tetragonal CdO (space group P4_2/mnm, No. 136) was studied in r2SCAN meta-GGA, where its computed gap between filled and empty levels equals 0.169 eV.